DFT results

## Al(CH3)3 adsorbed on the CH2CHCH2-precovered (3.0 nm⁻²), Al/Rh-terminated RhAl(110) surface, 1.01 nm² cell
rev-vdW-DF2 results
shortest bond from adsorbate Al to surface Rh: 2.52 Å
shortest bond from adsorbate Al to surface Al: 3.00 Å
shortest bond from adsorbate C to surface Rh: 2.23 Å
longest Al-C bond length within the adsorbate: 2.32 Å
Al-H bond length within the adsorbate: 1.96 Å